First-principles data

According to DFT-r2SCAN, ordered Mg0.5Cd0.25Zn0.25Se (P4mm, No. 99) (remark: doubtful) has an electron effective mass m* of 0.27 mₑ.

At the DFT-PBE level, ordered Na0.5Li0.5SbSe2 (Pmm2, No. 25) (remark: doubtful: the gap is so narrow that the bands may be inverted) shows an electron effective mass m* of 0.06 mₑ.

At the DFT-r2SCAN level, InScO3 (R-3, No. 148) shows an electron effective mass m* of 0.45 mₑ.

At the WC level, ZnCdMgS3 (P3m1, No. 156) shows an electron effective mass m* of 0.18 mₑ.

At the DFT-PBE level, TiSnPb2O6 (Pmm2, No. 25) shows an electron effective mass m* of 0.59 mₑ.

At the DFT-PBEsol level, ordered Hf0.25Zr0.75O2 (P-4m2, No. 115) (-1.5% biaxial strain in the (001) plane) shows an electron effective mass m* of 0.85 mₑ.

According to rev-vdW-DF2, SnHfS4 (P3m1, No. 156) (+0.75% shear strain between [1-100] and [11-20]) (remark: doubtful) has an electron effective mass m* of 0.56 mₑ.

At the DFT-r2SCAN level, periclase (magnesia) shows an electron effective mass m* of 0.35 mₑ.

According to TASK, zinc-blende AlP (F-43m) (on the lattice of GaP) has an electron effective mass m* of 0.31 mₑ.

According to GLLB-SC, AlGa2ScO6 (R3, No. 146) (+3.6% shear strain between [11-20] and [1-100]) has an electron effective mass m* of 0.41 mₑ.

According to DFT-PBEsol, alpha-lithium gallium oxide (R-3m, No. 166) has an electron effective mass m* of 0.40 mₑ.

At the DFT-PBE level, HfZr2SiO8 (I-4m2, No. 119) (on the lattice of Zr2TiSiO8) shows an electron effective mass m* of 1.25 mₑ.

According to DFT-PBE, yttria (R-3c, No. 167) (-0.8% biaxial strain in the (11-20) plane) has an electron effective mass m* of 0.51 mₑ.

According to WC, LuScO3 (P3m1, No. 156) has an electron effective mass m* of 0.96 mₑ.

At the DFT (LDA) level, ordered Ga0.75Al0.25N (Pm, No. 6) (at 4 GPa) shows an electron effective mass m* of 0.24 mₑ.

According to WC, ordered AlP0.75As0.25 (R3m, No. 160) (+1% uniaxial strain along [11-20], other dimensions held) (remark: doubtful) has an electron effective mass m* of 0.33 mₑ.

According to BLYP, HfSn3F10 (Pmmm, No. 47) has an electron effective mass m* of 0.45 mₑ.

According to PW91, ordered Sn0.5Ge0.5N (Ima2, No. 46) (+1.5% biaxial strain in the (001) plane) has an electron effective mass m* of 0.29 mₑ.

At the DFT-PBEsol level, Ge4SSe2Te (Pm) (-1% biaxial strain in the (001) plane) shows an electron effective mass m* of 0.26 mₑ.

According to SCAN, Zn5CdS5Se (P3m1, No. 156) has an electron effective mass m* of 0.17 mₑ.

At the PBE+D3(BJ) level, KNbCl6 (I-4m2) (remark: doubtful) shows an electron effective mass m* of 1.57 mₑ.

According to GLLB-SC, magnesium metagermanate (C2/m, No. 12) has an electron effective mass m* of 0.39 mₑ.

At the AM05 level, thallium(I) carbonate (C2/m, No. 12) (+4.5% biaxial strain in the (010) plane) shows an electron effective mass m* of 0.84 mₑ.

At the DFT (LDA) level, Al3P2As (Pmm2, No. 25) (+2.4% shear strain between [001] and [100]) shows an electron effective mass m* of 0.30 mₑ.

At the DFT-r2SCAN level, ordered Mg0.25Cd0.75Se (Amm2, No. 38) (+3% uniaxial strain along [100]) shows an electron effective mass m* of 0.13 mₑ.

At the PW91 level, Sr2CsAsCl2 (P-6m2, No. 187) shows an electron effective mass m* of 0.28 mₑ.

According to DFT-PBE, ordered Mg0.5Zn0.5O (Pm, No. 6) (-1.5% biaxial strain in the (001) plane) has an electron effective mass m* of 0.27 mₑ.

According to DFT-PBEsol, In2ScYN4 (Cm, No. 8) (+3% shear strain between [001] and [010]) has an electron effective mass m* of 0.16 mₑ.

According to PBE+D3(BJ), CdHgCl4 (C2/m) has an electron effective mass m* of 0.42 mₑ.

At the rev-vdW-DF2 level, cubic potassium fluorosilicate (Fm-3m, No. 225) shows an electron effective mass m* of 0.56 mₑ.

At the DFT-r2SCAN level, CaZn3O4 (Amm2) (-1% biaxial strain in the (010) plane) shows an electron effective mass m* of 0.27 mₑ.

According to vdW-DF-cx, a nanosheet of ordered MoS1.5Se0.5 (+2% biaxial strain in its plane) has an electron effective mass m* of 0.45 mₑ.